Q: What does r2SCAN give for rhombohedral CdUO4 (+4.5% biaxial strain parallel to (0001))?
A: The electron effective mass m* is 3.79 mₑ.

Task: estimate the PBEsol result for Pb2Rh3Ba (space group P6/mmm, No. 191).
Answer: formation energy -0.22 eV atom⁻¹

Q: What does PBEsol give for MgMo5S8 (space group F-43m) (on the lattice of MgMo5Se8)?
A: The mean density of states in a window of roughly ±0.4 eV centred on E_F is 0.596 states/eV per atom, the VRH shear modulus G is 35.61 GPa, the modulus of elasticity (Hill average) is 88.95 GPa, the single-crystal elastic constant C11 is 97.13 GPa, the single-crystal elastic constant C12 is 40.00 GPa and the single-crystal elastic constant C44 is 41.26 GPa.

Task: estimate the r2SCAN+SOC result for Sc7P3 (space group P63mc, No. 186) (remark: doubtful: it includes the strain energy of another functional's geometry).
Answer: formation energy -1.08 eV atom⁻¹

Q: What does MACE-MPA-0 (machine-learned potential) give for AlInIr6 (space group P4/mmm, No. 123)?
A: The VRH shear modulus G is 103.9 GPa, the modulus of elasticity (Hill average) is 275.6 GPa, the single-crystal elastic constant C11 is 358.1 GPa, the single-crystal elastic constant C12 is 222.2 GPa, the single-crystal elastic constant C13 is 218.9 GPa and the single-crystal elastic constant C33 is 352.4 GPa.

Q: What does LAK give for Al4NiRu2 (space group R-3m, No. 166)?
A: The mean density of states in a window of roughly ±0.2 eV centred on E_F is 0.335 states/eV per atom.

Task: estimate the LC-ωPBE result for C7H9NO6S (space group P-1) (at 0.5 GPa).
Answer: calculated electronic band gap 9.34 eV

Q: What does evGW0@r2SCAN give for Ag2MgGeTe4 (space group Fmm2, No. 42)?
A: The calculated electronic band gap is 0.67 eV.

Q: What does r2SCAN give for V2TaHfO6 (space group R3, No. 146) (at p = 5 GPa)?
A: The atomic volume is 11.1 Å³ per atom.

Q: What does MACE-MPA-0 (machine-learned potential) give for ZrHfSeTe5 (space group Pm, No. 6) (remark: doubtful: it includes the strain energy of another functional's geometry)?
A: The formation energy is -0.74 eV atom⁻¹.

Task: estimate the GAM result for Pt4Ti3 (space group I4/mmm, No. 139).
Answer: mean density of states in a window of roughly ±0.2 eV centred on E_F 1.056 states/eV per atom

Q: What does r2SCAN give for PtSrH4 (space group Immm, No. 71)?
A: The atomic volume is 12.3 Å³ per atom.

Task: estimate the r2SCAN result for Ga2CoO6 (space group Pnnm, No. 58).
Answer: formation energy -1.31 eV atom⁻¹

Task: estimate the r2SCAN result for Fe10Ga5Sn (space group Immm) (remark: doubtful: it relaxed to a cell whose proportions differ from the given one's by over 8%).
Answer: formation energy -0.03 eV atom⁻¹

Task: estimate the r2SCAN result for SnAg2BaSe3Te (space group P1, No. 1) (-1% biaxial strain parallel to (001)).
Answer: photon energy at which the absorption coefficient reaches 10 μm⁻¹ 2.088 eV, R(589 nm) 29.54 %, index of refraction n for 589 nm light 3.303, extinction coefficient at 589 nm 0.485, index of refraction n for 193 nm light 1.671 and extinction coefficient at 193 nm 1.982

Task: estimate the HSE06 result for Hg4La2Ba (space group Immm, No. 71).
Answer: calculated electronic band gap 0.00 eV

Task: estimate the r2SCAN+D3(BJ) result for C6Cl3F3 (space group C2/c, No. 15).
Answer: atomic volume 15.1 Å³ per atom

Q: What does MACE-MPA-0 (machine-learned potential) give for Mn2CuSe4 (space group C2/m, No. 12)?
A: The atomic volume is 19.7 Å³ per atom.

Q: What does TPSS give for TaSiC2 (space group Pmm2, No. 25)?
A: The mean density of states in a window of roughly ±0.2 eV centred on E_F is 0.326 states/eV per atom and the ⟨v_F⟩ is 4.437 10⁵ m/s.

Task: estimate the r2SCAN result for PbCoMn2 (space group F-43m, No. 216).
Answer: B_0 120 GPa

Task: estimate the PET-MAD-S 1.6 (machine-learned potential) result for MoW2 (space group Cmcm, No. 63).
Answer: atomic volume 15.9 Å³ per atom

Q: What does MS-PBEl give for MoPtO4 (space group P2/c, No. 13)?
A: The mean density of states in a window of roughly ±0.4 eV centred on E_F is 0.392 states/eV per atom.

Task: estimate the HSE06 result for Rb2Na2Pb4SbAs3 (space group Cm) (+1% biaxial strain in the (001) plane).
Answer: calculated electronic band gap 0.59 eV

Q: What does SOGGA11 give for Nb6Ti2Zr (space group C2/m, No. 12) (remark: doubtful: it relaxed to a cell whose proportions differ from the given one's by over 8%)?
A: The mean density of states in a window of roughly ±0.2 eV centred on E_F is 1.395 states/eV per atom.

Task: estimate the LDA result for Ni3IrGe2 (space group P3m1, No. 156) (remark: doubtful: it includes the strain energy of another functional's geometry).
Answer: formation energy -0.25 eV atom⁻¹

Q: What does LDA give for Ti6IrGa2 (space group P-62m) (remark: doubtful: it includes the strain energy of another functional's geometry)?
A: The formation energy is -0.47 eV atom⁻¹.

Task: estimate the PBEsol result for RbFeCl3 (space group Pm-3m) (-1.5% uniaxial strain along [001]).
Answer: density 3.613 g/cm3, average nearest-neighbor distance ⟨d_NN⟩ 2.615 Å, shortest center-to-vertex distance in the Rb coordination polyhedron 3.416 Å, longest Rb–neighbour distance in the first coordination sphere 3.449 Å and average transverse strain 0.459 %

Q: What does HSE06 give for Cd5Mg2STe6 (space group Cm, No. 8) (uniaxial strain ε = +1% along [010])?
A: The calculated minimum direct band gap is 1.798 eV.

Task: estimate the PBEsol result for FeCoSn (space group P63/mmc).
Answer: formation energy 0.06 eV atom⁻¹

Task: estimate the TM result for AgCu (space group P21/m).
Answer: mean density of states in a window of roughly ±0.2 eV centred on E_F 0.318 states/eV per atom

Task: estimate the r2SCAN result for ScMoN2 (space group Pmm2).
Answer: calculated electronic band gap 0.00 eV

Q: What does SevenNet-0 (machine-learned potential) give for CrRuAs2 (space group Pmc21, No. 26)?
A: The atomic volume is 15.5 Å³ per atom.